{"compound": "Si36F8O68 model of FSG (SiOF) containing 7 atom % F", "system": "one Kr atom, energetically preferred site in one glass model, centered 3.3 Å from the nearest atom of the unperturbed network, closest approach Kr–F at 3.32 Å", "method": "rev-vdW-DF2 on r2SCAN+rVV10 geometries", "remark": "not checked against measurements; the glass is a bond-switching model", "solution energy (from the free gas, negative if bound) [eV]": -0.28}
{"compound": "added magnesium atom in amorphous SiO2 of low density", "system": "+1 charge state, Fermi level at the middle of the gap, averaged over supercells using the most stable site in each", "method": "r2SCAN+rVV10 on r2SCAN geometries", "remark": "not checked against measurements; the glass is a bond-switching model", "solution energy (against bulk Mg) [eV]": 0.61, "solution energy (against a free Mg atom) [eV]": -1.20}
{"compound": "Fe", "space_group": "Im-3m", "system": "N bound to a monovacancy, FM, N with 5 Fe neighbors, vacancy formation energy included, N chemical potential from NH3/H2", "method": "RPBE", "remark": "not checked against measurements", "solution energy (without zero-point energy) [eV]": 2.43, "solution energy (with zero-point energy) [eV]": 2.02}
{"compound": "CuAl2", "space_group": "I4/mcm", "system": "lithium-for-copper substitution, rich limits from the elemental reference phases or the onset of spontaneous vacancy formation, neglecting secondary compound phases", "method": "optB86b-vdW on r2SCAN geometries", "remark": "not checked against measurements", "solution energy (Cu-rich, Li from bulk Li) [eV]": 0.56, "solution energy (Al-rich, Li from bulk Li) [eV]": 0.08}
{"compound": "densified amorphous SiO2 network", "system": "one Xe atom, energetically preferred site in one glass model, centered 2.77 Å from the nearest atom of the unperturbed network, closest approach Xe–O at 3.00 Å", "method": "rev-vdW-DF2 on r2SCAN+rVV10 geometries", "remark": "not checked against measurements; the glass is a bond-switching model", "solution energy (from the free gas, negative if bound) [eV]": 0.88}
{"compound": "Ti5Si3", "space_group": "P63/mcm", "system": "nickel-for-titanium substitution, most favorable crystallographically distinct site, rich conditions limited only by the pure elements or spontaneous vacancies, no other intermetallics or compounds included", "method": "r²SCAN", "remark": "not checked against measurements; a lower electronic state may exist", "solution energy (Ti-rich, Ni from bulk Ni) [eV]": 1.06, "solution energy (Si-rich, Ni from bulk Ni) [eV]": -0.24}
{"compound": "extra La atom in FSG dielectric (SiOF) (7% F)", "system": "+1 charge state, Fermi level at the middle of the gap, averaged over supercells using the most stable site in each", "method": "r2SCAN+rVV10 on r2SCAN geometries", "remark": "not checked against measurements; the glass is a bond-switching model", "solution energy (against bulk La) [eV]": -1.71, "solution energy (against a free La atom) [eV]": -5.92}
{"compound": "WSi2", "space_group": "I4/mmm", "system": "interstitial lithium", "method": "r²SCAN", "remark": "not checked against measurements; may not be converged with the cell's size", "solution energy (against bulk Li) [eV]": 3.61}